Simulation summary

(001)-oriented BiInSe surface (Pnma, No. 62)
functional: band alignment in G0W0 (on r2SCAN's bands)
ionisation energy by G0W0: 5.91 eV
electron affinity by G0W0: 4.80 eV

Ag2CdSiSeS3 (Cm, No. 8)
functional: r2SCAN
density: 4.79 g/cm³
energy above competing phases: 25 meV/atom
cohesive energy: 3.39 eV/atom

(11-20)-oriented Ta2Nb surface (P-3m1, No. 164)
functional: r2SCAN
surface energy: 2.46 J/m²

Ho5Co2Bi (I4/mcm)
functional: r2SCAN+rVV10
energy of formation: -0.35 eV per atom

(111)-oriented CeIn2Bi surface (P4/mmm, No. 123)
functional: RPBE
adsorption energy of H by RPBE: 0.20 eV
adsorption energy of OH by RPBE: -1.03 eV
adsorption energy of H less that of OH by RPBE: 1.24 eV

ZnO (F-43m), (110) surface
functional: the study of adsorption in HSE06+D4 (starting from r2SCAN's structures)
remark: at this coverage
adsorption energy of H by HSE06+D4: 0.45 eV

B2 LiMg
functional: r2SCAN
density: 1.28 g/cm³
energy above competing phases: -3 meV/atom
cohesive energy: 1.70 eV/atom
states at Fermi level: 0.39 per eV per atom

ScHf3N (Pmn2_1, No. 31)
functional: a learned potential, on slabs that it relaxed and DFT didn't
mean surface energy of the equilibrium shape, from slabs that a learned potential relaxed and DFT didn't: 2.08 J/m²
share of the equilibrium shape on its main form of face, from slabs that a learned potential relaxed and DFT didn't: 38 %
flatness of the equilibrium shape, from slabs that a learned potential relaxed and DFT didn't: 1.095
elongation of the equilibrium shape, from slabs that a learned potential relaxed and DFT didn't: 1.05
sphericity of the equilibrium shape, from slabs that a learned potential relaxed and DFT didn't: 0.96

(0001)-oriented Ag2HgI2 surface (R-3m, No. 166), atoms: as cut
functional: r2SCAN+rVV10
semilocal ionisation energy: 5.53 eV
semilocal electron affinity: 4.18 eV

Sc2Al (P63/mmc), (21-30) surface
functional: r2SCAN
work function: 3.69 eV

MgCdSn2Sb4 (I-4, No. 82)
functional: r2SCAN+rVV10
bulk modulus: 44 GPa

MgZn7O8 (P3m1, No. 156)
functional: r2SCAN
energy of formation: -1.79 eV per atom